| formula | case | method | remark | energy change on adsorption of the intact molecule (negative if bound) [eV] |
|---|---|---|---|---|
| methylated amorphous SiO2 (a model of SiOCH), with 2.8 Si-CH3 and 1.4 OH per nm², carrying the product of O-H* + Ru(PhEt)(Et-chd) → O-Ru(PhEt)(Et-chd·H)* | H2 adsorbed, 1.45 nm² cell | rev-vdW-DF2//r2SCAN+rVV10 | not checked against measurements; one patch of a glass that a learned potential made; the slab may have a lower form | -0.06 |